Ag1 La1 Mg1 Zn1 (F-43m) / r²SCAN / imaginary part of the interband dielectric function at 0.5 eV 48 / imaginary part of the interband dielectric function at 0.75 eV 34 / imaginary part of the interband dielectric function at 1 eV 27 / imaginary part of the interband dielectric function at 1.25 eV 24 / imaginary part of the interband dielectric function at 1.5 eV 31 / imaginary part of the interband dielectric function at 2 eV 14
Ca2 La1 Na1 O4 (P2/m) / r²SCAN / electron density-of-states effective mass 0.92 m_e / conduction-band effective DOS at 300 K 2.2e+19 cm⁻³ / energy separation to the next conduction band 1.65 eV / effective hole mass 1.5 m_e / hole density-of-states effective mass 3.7 m_e / effective DOS Nv (T = 300 K) 1.8e+20 cm⁻³
Ag3 La2 Y3 (Immm) / r²SCAN / V/N 27 A^3/atom
Rb3Ce2HfSe6 (C2/m) / r2SCAN+rVV10 / orbital-resolved DOS at EF for Ce 5d (eV⁻¹ per Ce atom) 0.58 / orbital-resolved DOS at EF for Ce 4f (eV⁻¹ per Ce atom) 1.16 / orbital-resolved DOS at EF for Hf 5d (eV⁻¹ per Hf atom) 1.74 / orbital-resolved DOS at EF for Se 4p (eV⁻¹ per Se atom) 0.058